DFT results

According to B3LYP-D4/C-PCM with no outer waters, the [In(C₂H₃N₃)₂(H₂O)₄]3+ cation in aqueous media (octahedral, singlet, ligand bound by 2 ring N, protonated at ring N ×2; ligand, in any protonation state: 1,2,4-triazole) has a distance from the In center to the ligand's coordinated ring nitrogen of 2.199 Å, a min. In–water bond length of 2.223 Å and a max. indium–water bond length r(In–O_w) of 2.240 Å.
At the a mean-field microkinetic model on RPBE//rev-vdW-DF2 (worse than guessing on published processes) level, the thermal ALD cycle MoOCl₄ / purge / H₂ / purge for Mo on Mo(321) (doses: 10 Pa for 2 s then 100 Pa for 10 s, with 5 s purges) (remark: this model missed its lab check; every site acts as a step edge in the model; saturation is unsure, as dense layers rebuild the surface; no growth of Mo, with solid MoCl2 favoured; that may be false, as this functional puts deposition too far uphill; not yet steady) shows a net Mo loading per cycle at T = 100 °C of 0.00 atoms/nm².
According to r²SCAN+rVV10, Zn₀.₆₇Mg₀.₃₃O (wurtzite), Ce content 4.17% of cation sites, compensating cation vacancies 4.17% of cation sites (stress-free, one quasi-random Zn28Mg16Ce2O48 cell, single domain) (remark: not checked against measurements) has a C11 of 170 GPa, a C12 of 106 GPa, a C13 of 92 GPa, a C33 of 130 GPa and a C44 of 41 GPa.
According to HSE06 hybrid DFT, an interstitial F atom in monoclinic ZnGaInO₄ [#10] (Ga and Zn ordered in rows, charge +2, spin 3/2, about Cs symmetry, nucleus: Zn with 5 O at 1.95 to 2.24 Å, 4.98 Å from the atom with the most spin, mean of 2 alike) (remark: the isotropic part lacks core polarization) has an isotropic hyperfine coupling constant of ⁶⁷Zn of -8.60 MHz and a Zn-67 anisotropic HFCC A_dip (A∥ = A_iso + 2A_dip) of 0.52 MHz.